Simulation summary

L12 Nb3Si was studied in DFT (PBE), where its enthalpy of formation equals -0.2 eV per atom.
In2PN [R3m] was studied in DFT (PBE), where its enthalpy of formation equals 0.1 eV per atom.
Within AM05, InYSc2N4 [Pmm2] (remark: doubtful: it includes the strain energy of another functional's geometry) is found to have an enthalpy of formation of -1.4 eV per atom.
Within PW91, ZrTi3Si3Ge [Pm] (remark: doubtful: it includes the strain energy of another functional's geometry) is found to have an enthalpy of formation of -0.7 eV per atom.
Pb2AsTaO6 [Amm2] was studied in DFT-LDA (remark: doubtful: it includes the strain energy of another functional's geometry), where its enthalpy of formation equals -2.0 eV per atom.
Within SevenNet-0 (machine-learned potential), Zn3Ag5 [Pm] is found to have an enthalpy of formation of 0.0 eV per atom.
SrCaCo4As4 [C2/m] was studied in SevenNet-0 (machine-learned potential), where its enthalpy of formation equals -0.6 eV per atom.
Within DFT (PBE), Cs2Mg3N2Se [P6/mmm] is found to have an enthalpy of formation of -0.3 eV per atom.
Within DFT (PBEsol), Au2CoSn [Fm-3m] (remark: not the ground state) is found to have an enthalpy of formation of 0.2 eV per atom.
rubidium dihydrogen orthophosphate [I-42d] was studied in DFT (PBE), where its enthalpy of formation equals -1.8 eV per atom. As measured, it has a formation enthalpy of -1562.9 kJ/mol (298 K).
Within DFT (PBE), KTe2O6 [Fd-3m] is found to have an enthalpy of formation of -1.1 eV per atom.
Within PET-OMat-S (machine-learned potential), YMnC [P4/nmm] is found to have an enthalpy of formation of -0.3 eV per atom.
ordered GaSb0.25As0.75 [P-43m] was studied in PET-MAD-S 1.6 (machine-learned potential), where its enthalpy of formation equals -0.4 eV per atom.
RhNiAl2 [P4/mmm] was studied in DFT (PBE), where its enthalpy of formation equals -0.8 eV per atom.
Within PET-OMAD-S (machine-learned potential), ordered Si0.5Ge0.4Sn0.1 [R3m] is found to have an enthalpy of formation of 0.1 eV per atom.
TaSi3C2Ge2 [P3m1] was studied in DFT-LDA, where its enthalpy of formation equals 0.2 eV per atom.
RuSTe [Cm] was studied in PET-OMat-S (machine-learned potential), where its enthalpy of formation equals -0.2 eV per atom.
BaTaAu4Al4 [P4mm] was studied in DFT (PBE), where its enthalpy of formation equals -0.3 eV per atom.
Gd2PtNiP2 [Pmc21] was studied in PBE+U, where its enthalpy of formation equals -1.3 eV per atom.
Within PBEsol+D3, ordered ZnS0.6Te0.4 [R3m] (remark: doubtful: it includes the strain energy of another functional's geometry) is found to have an enthalpy of formation of -0.5 eV per atom.
WTiCGe [R3m] was studied in DFT (PBE), where its enthalpy of formation equals -0.4 eV per atom.
NaPSeTe [R3m] was studied in PET-MAD-S 1.6 (machine-learned potential), where its enthalpy of formation equals -0.3 eV per atom.
Within DFT (PBE), K5NaS3 [P-62m] is found to have an enthalpy of formation of -0.9 eV per atom.
ordered W0.5Mo0.5Si2 [Cmme] was studied in optB88-vdW, where its enthalpy of formation equals -0.3 eV per atom.
Within PET-OMat-S (machine-learned potential), YAl4BN6 [P3m1] is found to have an enthalpy of formation of -1.1 eV per atom.
HfZrSiGe [Pmma] was studied in MACE-MPA-0 (machine-learned potential) (remark: doubtful), where its enthalpy of formation equals -0.5 eV per atom.
Li4Cd2CS2 [P4/mmm] was studied in DFT (PBE), where its enthalpy of formation equals -0.3 eV per atom.
GaAl2P2As [P3m1] was studied in optB88-vdW, where its enthalpy of formation equals -0.6 eV per atom.
AgPd2Sn [F-43m] was studied in DFT (PBEsol), where its enthalpy of formation equals -0.3 eV per atom.
TaVN2 [P3m1] was studied in DFT (PBEsol), where its enthalpy of formation equals -1.1 eV per atom.
cubic GeTiO3 was studied in SevenNet-l3i5 (machine-learned potential), where its enthalpy of formation equals -1.9 eV per atom.
Within DFT (PBE), zirconium orthogermanate [Cmmm] (remark: doubtful: it includes the strain energy of another functional's geometry) is found to have an enthalpy of formation of -2.4 eV per atom.